DFT results

Within ωB97X-D3(BJ), the gas-phase proton-transfer reaction MoO<sub>2</sub>Br<sub>2</sub> + CH<sub>3</sub>SH → MoO<sub>2</sub>(CH<sub>3</sub>S)Br + HBr is found to have a length of the reacting Mo–Br bond in the first reactant of 2.38 Å, a Mayer's bond order for the reacting molybdenum-bromine bond in the first-listed reactant of 1.03, a Hirshfeld partial charge on the Mo atom of the first reactant of 0.83 e, a length of the hydrogen–sulfur bond that reacts in the second reactant of 1.34 Å and a Mayer bond order of the reacting H-S bond in the second reactant of 0.98.